{"formula": "tungsten mononitride", "sg": "Pm-3m", "case": "Na dopant on a W site (NaW), element-rich limits at μi = μi(pure element) or where a vacancy formation energy reaches zero, other compounds neglected", "xc": "PBEsol on r2SCAN geometries", "remark": "not checked against measurements", "heat of solution of bulk sodium at the W-rich limit [eV]": 3.90, "heat of solution of bulk sodium at the N-rich limit [eV]": 2.81}
{"formula": "ferroelectric orthorhombic hafnium oxide", "case": "C–Si complex (CO–SiHf), charge -1, spin 1/2, on the O site with 4 Hf at a mean 2.18 Å, about C1 symmetry, nucleus: O with 1 Si at 1.69 Å and 2 Hf at 2.07 to 2.24 Å, 2.64 Å from the atom with the most spin", "xc": "r2SCAN on HSE06 geometries", "remark": "this charge is never the stable one; the electron may be partly the host's own; in a test radical the isotropic part was over 25% off the all-electron value", "a_iso(¹⁷O) [MHz]": -13.8, "¹⁷O anisotropic hfi parameter (A∥ − a)/2 [MHz]": -5.39}
{"formula": "gaseous BH2(NMe3)", "case": "name: dihydrido(trimethylamine)boron", "xc": "binary-encounter-Bethe (BEB) theory on G0W0 levels//ωB97X-D3(BJ)", "remark": "not checked against measurements", "total ionization cross section at an incident electron energy of 8 eV [Å²]": 0.723, "total ionization cross section at an incident electron energy of 10 eV [Å²]": 1.26, "total ionization cross section at an incident electron energy of 12 eV [Å²]": 1.80, "total ionization cross section at an incident electron energy of 15 eV [Å²]": 3.05, "total ionization cross section at an incident electron energy of 20 eV [Å²]": 6.16, "total ionization cross section at an incident electron energy of 30 eV [Å²]": 10.7}
{"formula": "zircon-type ZrSiO4", "case": "La dopant on a Zr site (LaZr), charge +1, spin 1, about C1 symmetry, nucleus: O with 1 Si at 1.60 Å, 1 Zr at 2.14 Å and 1 La at 2.44 Å, 2.43 Å from the atom with the most spin", "xc": "r2SCAN on HSE06 geometries", "remark": "the defect's images may have set the spin's place", "quadrupolar coupling constant χ of oxygen-17 [MHz]": 3.39, "spin density integrated over the atom's Voronoi cell [electrons]": 0.101}
{"formula": "SnS-type SnSiSSe monolayer with Si and Se on top and Sn and S on the bottom", "case": "paraelectric phase, on the ferroelectric lattice", "xc": "DFT (LDA)", "remark": "not checked against measurements", "energy difference ΔE relative to the polar phase [meV per 4-atom cell]": 61.40}
{"formula": "Ti(CH3)Cl3* → TiCl3* + CH3* on Al3Ti(110) with Al termination and a C2H5 precoverage of 5.7 per nm²", "case": "A = 1.4 nm²", "xc": "harmonic transition-state theory on rev-vdW-DF2", "remark": "this method missed its lab check on clean surfaces' barriers; the program warned about an electronic state; the layer rearranges into a higher form than its reference, and a lower one may exist; a lower path may have been missed; only an estimate, as no saddle converged; may be too fast, as any rise to the separated fragments isn't counted", "log10(sr) at 300 °C, with sr the reactive sticking coefficient without blocking by the layer": -18.6}
{"formula": "clean α-Al2O3(0001) slab", "case": "surface O atom (bonded to 3 Al, and to Si of the adsorbate; level with the adsorbate-free surface's top heavy atom) beside intact adsorbed SiH2, areal coverage of 0.73 per square nanometer", "xc": "PBEsol ΔSCF on r2SCAN+rVV10 geometries", "remark": "its lab check passed, but had no case like this; at best metastable, as a reacted form is lower", "EB(O 1s) (adsorbate-free surface E_vac = 0, calibrated to one experimental line) [eV]": 536.52, "O 1s binding energy shift relative to the substrate peak [eV]": 1.05}
{"formula": "β-Si3N4(0001) with surface densities of 6.0 nm⁻² for NH2 and 6.0 nm⁻² for NH", "case": "band of the N-C stretch of CH2 bonded to C and N (mixed with the N-C stretch of CH3 bonded to N; the higher in wavenumber of 2 such; 3 modes per cell) at the reacting site after the step N-H* + Hf(NEtMe)4 → N-Hf(NEtMe)3* + HNEtMe, simulation cell of 1.5 nm²", "xc": "DFT-PBEsol", "remark": "the product may have lower forms", "average length of the stretching bonds [Å]": 1.449}
{"formula": "wurtzite beryllium oxide", "sg": "P63mc", "case": "H interstitial defect (H_i), q = +1", "xc": "r2SCAN + T-matrix", "remark": "not checked against measurements; the defect's scattering is probably a little low; a charged defect's resonance can depend on the cell's size; rough, as an atom is too loosely held to be harmonic", "frequency of the lowest phonon-scattering resonance, sharp or broad, determined from scattering phase shifts [THz]": 4.3}
{"formula": "cleavage of the Ta–O bond by H3PO4 in water for the TaO(OH)2-OTaO(OH)2 cluster model of Ta2O5", "case": "1 M etchant, no further explicit water, pathway beginning with the metal binding the incoming group", "xc": "ωB97M-V/SMD//B3LYP-D4", "remark": "this method missed its lab check; includes the metal's uptake of water; the metal may hold too few waters; forms with a further bridge, which can be much lower, were left out", "ΔG of the product complex vs. separated reactants (25 °C) [kJ mol⁻¹]": -22.3}
{"formula": "tetragonal P42/nmc ZrO2 with Al and V substituting 3.12% and 3.12% of the cations, respectively", "case": "cell and ions relaxed to zero stress, single Zr30AlVO64 SQS cell", "xc": "DFT-PBEsol", "remark": "not checked against measurements", "smallest pseudocubic lattice constant [Å]": 5.058, "intermediate-length cell edge in the pseudocubic setting [Å]": 5.064, "longest pseudocubic lattice parameter [Å]": 5.175}
{"formula": "2H-tungsten diselenide", "case": "Re dopant on a W site (ReW), overall spin moment 1 μB when the defect charge is 0, 0 μB when it is -1", "xc": "HISS", "remark": "a lower electronic state was found; such values missed their lab check", "emission bandwidth at 0 K for hole capture by a center of charge -1 [eV]": 0.14}
{"formula": "Si(001)/SiO2 interface, model 2", "case": "Si dangling bond (backed by three Si, a centre of the Pb family) with added H near the interface, Si side of interface 2, d = 1.3 Å", "xc": "DFT-r2SCAN", "remark": "one site in one model; this method missed its lab check", "Si–H bond length in charge state 0 [Å]": 1.486, "harmonic Si-H stretch wavenumber, charge state 0 [cm^-1]": 2206, "anharmonic Si-H stretch vibration wavenumber, q = 0 [cm^-1]": 2141, "harmonic ν̃(Si–D) for defect charge 0 [cm^-1]": 1587, "anharmonically corrected Si-D stretch wavenumber for charge state 0 [cm^-1]": 1553}
{"formula": "amorphous In-Ga-O with In:Ga = 2:1", "case": "In atom (bonded to 5 O; to 6 O without the defect; 2.34 Å from the defect) at an O vacancy holding one H (charge -1; as H on metal; the missing O was bonded to 4 In; nearest metals In at 2.1 Å, In at 2.2 Å, In at 2.3 Å, In at 2.4 Å and Ga at 2.7 Å)", "xc": "HSE06 on r2SCAN geometries", "remark": "such values missed their lab check, which had only other elements; a learned potential made the glass; it may ionize in a larger cell; metals trap two of the electrons, and in HSE06 such forms are almost never as stable as charge +1", "¹¹⁵In quadrupolar coupling constant C_Q [MHz]": -236}
{"formula": "third transition state in the aqueous cleavage of the Si-C bond of SiF3-CH2SiH3 (a cluster model of SiC or SiCO) by water (helped by ethylenediamine)", "case": "3 further explicit waters, etchant at 1 mol/L, associative path; at this point: Si-C breaks and H transfer", "xc": "ωB97M-V/SMD//B3LYP-D4", "Wiberg bond index (WBI) for the Si-C bond to the departing group": 0.16, "IAO charge on the central Si atom [e]": 1.95, "leaving C atom charge (IAO) [e]": -1.19}
{"formula": "diamond cubic Si", "sg": "Fd-3m", "case": "Pt on Si's site next to Se on Si's site, charge +1, spin 1/2, about C1 symmetry, nucleus: Si with 4 Si at 2.35 to 2.38 Å, 3.85 Å from the atom with the most spin", "xc": "PBEsol on HSE06 geometries", "remark": "sensitive to the k-mesh", "spin density integrated over the atom's Voronoi cell [electrons]": 0.023}
{"formula": "reconstructed F-terminated a-SiO2 surface", "case": "one impact of a neutral 5 eV O atom, incident along the surface normal, aim point 0.1 Å from the topmost Si, trajectory 0.89 Å from F (0.8 Å above the top) and 0.10 Å from Si (0.4 Å below the top), T = 0 K", "xc": "r2SCAN molecular dynamics", "remark": "not checked against measurements; one trajectory, not a mean; a learned potential made the glass", "relaxed depth of the O that stays, relative to the highest host atom, positive downward [Å]": -0.4, "broken-bond count in the slab among the atoms that remain, after relaxation": 1, "N_new, new bonds in the slab between remaining atoms after relaxing": 0.00}
{"formula": "dissociation of adsorbed AlI3 into adsorbed AlI2 and I on CO-precovered Al/Co-terminated CoAl(110) (6.6 CO/nm²)", "case": "A = 0.91 nm²", "xc": "RPBE//rev-vdW-DF2", "remark": "the saddle has no imaginary mode on a rigid slab; the layer rearranges into a higher form than its reference, and a lower one may exist; it binds differently on the clean surface", "change in apparent activation energy relative to the clean surface, both measured from the gas phase [eV]": 3.38}
{"formula": "SiH4* dissociation into SiH3* and H* on Si-terminated TaSi2(10-12) with 19.6 preadsorbed F atoms per nm²", "case": "A = 1.53 nm²", "xc": "optB88-vdW//rev-vdW-DF2", "remark": "the same calculation in rev-vdW-DF2 missed its lab check on clean surfaces' barriers; the layer has a lower arrangement that the search missed; the surface itself rearranges; may include a further rebuilding of the surface; only an estimate, as no saddle converged; a reactant or product has no intact minimum; it binds differently on the clean surface", "change in apparent activation energy relative to the clean surface, both measured from the gas phase [eV]": 2.75}
{"formula": "4H-SiC(0001), with one OH on each top Si atom", "case": "Si atom (in SiH3; bonded to 3 H, and to O of the surface) of the adsorbed product of the step O-H* + SiH3(NiPr2) → O-SiH3* + HNiPr2, coverage 1.02 per nm²", "xc": "r2SCAN+rVV10", "remark": "an idealized termination; the product may have lower forms", "min. Si-H bond distance [Å]": 1.47, "maximum Si–H bond length [Å]": 1.49, "distance from adsorbate Si to the bonded surface O atom [Å]": 1.62, "vertical distance above the highest heavy atom of the adsorbate-free surface [Å]": 1.6}
{"formula": "cubic diamond (carbon)", "case": "Al–Al complex (AlC–AlC), charge +1, spin 1/2, about Cs symmetry, nucleus: Al with 6 C at 1.86 to 2.30 Å and 1 Al at 2.19 Å, part of the defect, 1.94 Å from the atom with the most spin", "xc": "DD-PBE0 on HSE06 geometries", "e²qQ/h of ²⁷Al [MHz]": -14.1, "spin density integrated over the atom's Voronoi cell [electrons]": 0.050}
{"formula": "MoO2Cl2 adsorbed on Ge(111), with one Cl on each top Ge atom", "case": "coverage 0.80 per nm², intact", "xc": "RPBE-D3//r2SCAN+rVV10", "remark": "not checked against measurements", "adsorption energy, defined as E(adsorbate/surface) − E(surface) − E(free adsorbate) [eV]": -0.31}
{"formula": "Ir(111), with a quarter layer of O in fcc hollows (2×2)", "case": "I atom (bonded to Ti) of intact adsorbed TiI4, coverage 0.98 per nm²", "xc": "RPBE ΔSCF on r2SCAN+rVV10 geometries", "remark": "not checked against measurements; at best metastable, as a reacted form is lower; a bond of the surface opens", "core-level I 3d5/2 binding-energy shift (relative to I bonded to Ti in gaseous titanium tetraiodide, after adding the adsorbate-free surface's work function) [eV]": -2.11}
{"formula": "hydroxylated rutile SnO2(110) with 4.7 terminal and 4.7 bridging OH groups per nm²", "case": "reaction O-H* + ZnEt2 → O-ZnEt* + C2H6 (first ligand exchange), surface supercell of 1.29 nm²", "xc": "rev-vdW-DF2//r2SCAN+rVV10", "remark": "r2SCAN+rVV10 missed its lab check on barriers; charge probably enters the slab's conduction band, so it's sensitive to the k-mesh and method; sensitive to the slab's thickness; the path was followed in a higher electronic state; the surface has already gained unpaired spins", "transition-state energy relative to the adsorbed state [eV]": 0.94}